Computed values

[r2SCAN+rVV10 with HSE06 band edges] monoclinic arsenic selenide (space group P21/c), Ta_i (remark: a lower state may be missing; spin-orbit coupling matters here, and is left out; less sure for a partly filled d or f shell; a charge may not be stable): trap level E_t − E_v (-/2-) = 1.93 eV, trap depth E_c − E_t (-/2-) = 0.07 eV
[CCSD(T)//ωB97X-D3(BJ)] gas-phase dissociative electron attachment e⁻ + Co(allyl)(CO) → Co(allyl)⁻ + CO (remark: not checked against measurements; a ground state's spin is unsure): 0 K thermochemical limit for the reaction = 1.23 eV
[HSE06] vacant O site with NH introduced, located close to where amorphous SiO2 meets amorphous InGaZnO4 in model 2, z = 1.2 Å into amorphous InGaZnO4, with z = 0 at interface 1 (remark: one site in one model; shallow levels aren't counted): most stable defect charge state with the Fermi energy at the amorphous InGaZnO4 valence-band edge = 1 e, q(E_F = E_CBM), a-InGaZnO4 = 0.00 e
[r2SCAN+rVV10] XeF2 adsorbed on chlorinated rutile TiO2(110) with 2.6 terminal and 2.6 bridging Cl per nm², coverage 0.87 per nm², reacted: split into Xe (unbound) and 2 × F (on Ti), 2 Xe-F bonds opened (remark: not checked against measurements; depends on the slab's thickness; other products may be lower): reactive adsorption energy relative to the gas-phase molecule (negative = exothermic) = -3.77 eV
[rev-vdW-DF2] surface reaction Rh(CH3NC(CH3)NCH2)_ads → Rh_ads + CH3NC(CH3)NCH2_ads on Rh(111) (remark: this method missed its lab check): reaction barrier measured from the adsorbed reactant = 0.32 eV
[r²SCAN] trigonal silica (space group P3121), low-quartz structure, compression ∥ [2-1-10], zero lateral and shear stresses: relative volume change at 12% compressive strain = -9.0 %, relative volume change at 14% compressive strain = -10.4 %, relative volume change at 16% compressive strain = -11.8 %, relative volume change at 18% compressive strain = -13.2 %, relative volume change at 19% compressive strain = -13.8 %, relative volume change at 20% compressive strain = -14.3 %
[r2SCAN with semicore states] amorphous InGaZnO_x (In/Ga/Zn molar ratio 1/3/6), O atom (bonded to 2 In and 1 Ga at 1.88 to 2.21 Å), defect-free quenched configuration #2 (remark: such values missed their lab check; a learned potential made the glass; the sign means little, as η is near 1): ¹⁷O quadrupole coupling C_Q (eQV_zz/h) = 1.99 MHz
[r²SCAN] orthorhombic nickel monosilicide (space group Pnma), freestanding 0.84-nm-thick (001)-oriented thin film, 12 atomic layers, Si termination top and bottom, bulk-truncated d_12(Si–Ni) = 0.59 Å, ordered N adatoms (5.9 nm⁻²) on the top face only, 300 K, I ∥ [010], site-projected within atomic spheres: relative contribution of atomic layer 6 from the top (nickel) to the ballistic conductance = 9.8 %, relative contribution of atomic layer 7 from the top (nickel) to the ballistic conductance = 8.7 %, relative contribution of atomic layer 8 from the top (silicon) to the ballistic conductance = 2.6 %, relative contribution of atomic layer 9 from the top (silicon) to the ballistic conductance = 2.2 %, relative contribution of atomic layer 10 from the top (nickel) to the ballistic conductance = 8.9 %, relative contribution of atomic layer 11 from the top (nickel) to the ballistic conductance = 11.4 %
[transition-state theory on r2SCAN+rVV10] bare Cu(111), reaction Ru(EtCp)2 → Ru(EtCp)* + EtCp* (Ru(EtCp)2 = bis(ethylcyclopentadienyl)ruthenium), 0.88 nm² cell, gas at 10 Pa (remark: this method missed its lab check on sticking probabilities; from a constrained structure, not a true saddle; with estimated vibrations): base-10 logarithm of the Arrhenius A factor for reaction from the adsorbed precursor state in s⁻¹ at 250 °C = 12.4, decadic logarithm of the rate coefficient in s⁻¹ for reaction out of the adsorbed state at 250 °C = 4.1
[detailed balance with unit sticking on RPBE//rev-vdW-DF2] Al(CH3)BrCl/Al3Sc(111) with mixed Al/Sc termination (remark: the same calculation in rev-vdW-DF2 missed its lab check on binding energies; some starts fell apart, so it may be short-lived): log₁₀ of the desorption rate coefficient in s⁻¹ at 200 °C = 8.2, log₁₀ of the desorption rate coefficient in s⁻¹ at 300 °C = 9.7, log₁₀ of the desorption rate coefficient in s⁻¹ at 400 °C = 10.7
[r2SCAN+rVV10] hydroxyl-covered (0001) face of alpha-Al2O3 with 15.3 bridged OH groups/nm², band of the O-H stretch of hydrogen-bonded OH bonded to two Al (2 modes per cell) at the reacting site before the step O-H* + MoCl5 → O-MoCl4* + HCl, 1.4 nm² per periodic cell: mean length of the bonds involved in the stretch = 0.973 Å, longitudinal Cartesian force constant between the bonded atoms = 43.7 eV/Å², H···O hydrogen-bond length = 2.08 Å
[HSE06] β-silicon nitride, Y_Si, charge +1, spin 1, about Cs symmetry, nucleus: Si with 4 N at 1.70 to 1.78 Å, 1.78 Å from the atom with the most spin (remark: the isotropic part lacks core polarization): ²⁹Si HFC A_xx (principal value of smallest magnitude) = 19.7 MHz, intermediate-magnitude principal value of the ²⁹Si hyperfine tensor = 21.6 MHz, ²⁹Si HF tensor principal value A_ii (largest in magnitude) = 22.4 MHz
[rev-vdW-DF2] hydrogen transfer from adsorbed CH3CHCHC to the Si-terminated TiSi(210) surface (b < c < a setting) to form adsorbed CH2CHCHC (remark: not checked against measurements): ΔE_r (each adsorbed species calculated separately) = 0.39 eV
[HSE06 on r2SCAN geometries] amorphous In2O3, H atom (neighbours In at 1.82 Å (which has 5 O), In at 2.03 Å (5 O); nearest O at 2.73 and 2.78 Å) at interstitial H (charge -1; as H on metal; nearest metals In at 1.8 Å, In at 2.0 Å, In at 3.1 Å, In at 3.4 Å and In at 3.4 Å) (remark: such values missed their lab check, which had only other elements; a learned potential made the glass; usually not the lowest form at this charge; includes a lasting rearrangement of the glass): ²H quadrupole coupling C_Q (eQV_zz/h) = 0.069 MHz, asymmetry parameter of the nuclear quadrupole interaction = 0.06
[HSE06] monoclinic HfO2 (space group P21/c), interstitial F next to interstitial H, charge -1, spin 1/2, about C1 symmetry, nucleus: H with 1 O at 0.97 Å and 1 Hf at 2.42 Å, part of the defect, 2.42 Å from the atom with the most spin (remark: this charge is never the stable one): isotropic ¹H HFCC a_iso = 10.5 MHz, ¹H anisotropic hyperfine constant b (A∥ = a + 2b) = 1.98 MHz, spin-up minus spin-down electron count in the atom's Voronoi cell = 0.013 electrons, PAW-sphere s spin population of the atom = 0.002 electrons
[harmonic transition-state theory on optB88-vdW//rev-vdW-DF2] scission of surface-bound Co(PF3)2 into surface-bound Co(PF3) and PF3 on Co(0001) (remark: the same calculation in rev-vdW-DF2 missed its lab check on barriers; a bond is so stretched that an adsorbate may be little more than its pieces; a ligand is bound by another atom than usual; the saddle is mainly another motion than the bond's breaking; further bonds break past the saddle): 200 °C forward rate constant, log10(k/s⁻¹) = 10.6, 300 °C forward rate constant, log10(k/s⁻¹) = 10.9, 400 °C forward rate constant, log10(k/s⁻¹) = 11.2, log₁₀(k_−1/s⁻¹), reverse step, per site with θ = 1 for each reacting adsorbate, T = 300 °C = 9.9
[r2SCAN-D4//ωB97X-D3(BJ)] the gas-phase dissociative electron attachment e⁻ + HfCpH3 → HfH3 + Cp⁻ (remark: not checked against measurements): 0 K thermochemical limit for the reaction = 3.09 eV
[r2SCAN on HSE06 geometries] zinc-blende gallium arsenide (space group F-43m), V_As–H_i, charge -1, spin 1/2, about C1 symmetry, nucleus: Ga with 3 As at 2.48 to 2.50 Å and 1 H at 2.56 Å, with the most spin (remark: this charge is never the stable one; the isotropic part lacks core polarization; in a test radical the isotropic part was over 25% off the all-electron value): ⁶⁹Ga isotropic hyperfine coupling = 2162 MHz, anisotropic part (A∥ − a_iso)/2 of the ⁶⁹Ga hyperfine interaction = 70.1 MHz
[B3LYP-D4/C-PCM] second transition state in the aqueous cleavage of the B-O bond of B(OH)2-OSi(OH)3 (a cluster model of borosilicate glass) by water, 3 further explicit waters, in pure water, associative path; at this point: H transfer: B–O(leaving group) distance = 1.463 Å, unsigned wavenumber of the imaginary mode = 498 1/cm
[one-shot HSE06 on r2SCAN+rVV10 orbitals and geometries] a free-standing (10-10) film of 6 cation layers cut from wurtzite (P63mc) ZnO, at -2% biaxial strain, bare (remark: not checked against measurements): surface energy (mean of both faces, relative to the equally strained crystal) = 1.11 J m⁻², energy relative to the bulk wurtzite (P63mc) phase without strain = 205.0 meV per cation, energy of the equally strained crystal that it was cut from relative to the bulk wurtzite (P63mc) phase without strain = 17.9 meV per cation
[LDA] Ga-doped rutile TiO2 with 2 Ga replacing Ti and 1 O vacancy per 8 formula units, (110) film, biaxial strain η = 0%, minimum-energy configuration among those sampled, Cm space group, ideal rutile coordinates with a ≤ b, single domain, strain-clamped, at 0 K (remark: the same calculation in r2SCAN+rVV10 missed its lab check; functionals disagree on whether it's polar; for one orientation of the dopants; undoped rutile TiO2 comes out much too soft): lowest principal static k-value = 50.7, intermediate principal component of the diagonalized static dielectric tensor = 81.7, static dielectric constant ε_s (largest principal component) = 173
[r2SCAN+rVV10] fluorinated monoclinic ZrO2(-111), with 18.0 F per nm², reaction Zr* + NH3(g) → Zr(NH3)* at a top Zr atom (originally bonded to already come out onto the surface, 6.4 Å from its site, and has 6 F), in a rebuilt form of the surface, 1.33 nm² cell (remark: not checked against measurements; includes a rearrangement of the surface; the surface has many rebuilt forms, and lower ones may exist; the surface is metastable, as it has a lower form): energy change on ligand uptake = -1.46 eV
[RPBE on rescaled PBEsol geometries] cubic iridium (space group Fm-3m), (3 -1 1) face, stepped surface with (100) terraces, unreconstructed (remark: not checked against measurements): WF = 5.12 eV
[LDA] polar orthorhombic (Pca21) Hf0.5Zr0.5O2 with La on 6.25% of the cation sites and compensating vacancies on 1.56% of the O sites, (001) film at +1% biaxial strain, one quasi-random Hf15Zr15La2O63 cell, uniform polarization reversal with oxygen crossing the cation planes, through Pbcm (remark: not checked against measurements): energy barrier for polarization reversal = 137.3 meV per formula unit, energy difference between the reversed and initial states at fixed dopant positions = 5.1 meV per formula unit, spontaneous polarization P_s (half the switched charge along c) = 66.0 μC/cm2